At the DFT (PBEsol) level, SrZr2Pt2 (I4/mmm) (remark: without LO-TO splitting) shows a highest optical phonon frequency at Γ of 223 1/cm. According to HSE06 hybrid DFT, tetragonal HfPtPdZn (I-4m2) (remark: without LO-TO splitting) has a highest optical phonon frequency at Γ of 187 1/cm. According to DFT (PBEsol), tetragonal Na2TiWN4 (I-4) has a compression modulus of 71 GPa. At the r2SCAN meta-GGA level, FeAs2 (Pnnm) shows a lowest optical-branch frequency at the BZ center (negative for an imaginary mode) of 134.7 1/cm.